intermetallic Rh4Ni5 (I4/mmm) by PBEsol+DMFT => maximum PM-phase persistent d-shell moment 0.277 μB, largest instantaneous d-shell moment m_inst 1.281 μB, effective mass enhancement 1.716
intermetallic RhAl5 (I4/mcm), silver substitutional on rhodium, Ag doping level: 25% by PBEsol+DMFT => maximum PM-phase persistent d-shell moment 0.031 μB, largest instantaneous d-shell moment m_inst 1.113 μB
Mn2GeI6 (P-31m), neutral manganese vacancy, periodic cell with 27 atoms by PBEsol+DMFT (remark: not the ground state) => maximum PM-phase persistent d-shell moment 4.851 μB, largest instantaneous d-shell moment m_inst 4.866 μB
iron monostannide (FeSn), (10-11) film, ~8 Å thick, outermost Sn replaced by Ge by PBEsol+DMFT => maximum PM-phase persistent d-shell moment 1.892 μB, largest instantaneous d-shell moment m_inst 2.354 μB, effective mass enhancement 3.813
SrVP2O8 (C2/m) by PBEsol+DMFT => maximum PM-phase persistent d-shell moment 0.999 μB, largest instantaneous d-shell moment m_inst 1.526 μB
Ba2La2CoTe2O12 (R-3), neutral oxygen vacancy (next to 1 Co and 1 Te), periodic cell with 38 atoms by PBEsol+DMFT => maximum PM-phase persistent d-shell moment 2.844 μB, largest instantaneous d-shell moment m_inst 2.876 μB
Mn2IrO4 (Cmmm) by PBEsol+DMFT => maximum PM-phase persistent d-shell moment 4.721 μB, largest instantaneous d-shell moment m_inst 4.753 μB
lanthanum iron aluminum oxide (LaFeAl2O6) (R3), neutral antisite iron on the aluminum sublattice (site 2 of 2), periodic cell with 40 atoms by PBEsol+DMFT (remark: not the ground state) => maximum PM-phase persistent d-shell moment 4.751 μB, largest instantaneous d-shell moment m_inst 4.774 μB
barium titanium niobium oxide (Ba2TiNbO6) (Fm-3m), platinum substitutional on titanium, 1 of 4 replaced by PBEsol+DMFT => maximum PM-phase persistent d-shell moment 0.149 μB, largest instantaneous d-shell moment m_inst 1.414 μB
intermetallic FeNi6(10-11) slab (R-3), 8.2 Å thin film by PBEsol+DMFT => maximum PM-phase persistent d-shell moment 2.594 μB, largest instantaneous d-shell moment m_inst 2.788 μB
intermetallic RuRh8, (100) film, ≈8-Å-thick layer, film plane {110} in the underlying cubic frame by PBEsol+DMFT => maximum PM-phase persistent d-shell moment 0.215 μB, largest instantaneous d-shell moment m_inst 1.637 μB, effective mass enhancement 1.256
Li2CoGeS4 (Pc) by PBEsol+DMFT => maximum PM-phase persistent d-shell moment 2.779 μB, largest instantaneous d-shell moment m_inst 2.829 μB
magnesium nickel oxide (Mg6NiO8) (Fm-3m), neutral oxygen vacancy (6-fold site), periodic cell with 60 atoms by PBEsol+DMFT => maximum PM-phase persistent d-shell moment 0.431 μB, largest instantaneous d-shell moment m_inst 1.242 μB
sodium chromium hydride (Na3CrH6) (R-3), manganese substitutional on chromium, 1 of 7 replaced by PBEsol+DMFT => maximum PM-phase persistent d-shell moment 3.323 μB, largest instantaneous d-shell moment m_inst 3.509 μB
scandium indium chromium sulfide (ScIn2CrS6) (R3), neutral lithium in an interstitial position, periodic cell with 40 atoms by PBEsol+DMFT => maximum PM-phase persistent d-shell moment 3.311 μB, largest instantaneous d-shell moment m_inst 3.493 μB
BaMnS2O8 (R-3), neutral Mn interstitial, 36-atom cell by PBEsol+DMFT => maximum PM-phase persistent d-shell moment 4.884 μB, largest instantaneous d-shell moment m_inst 4.896 μB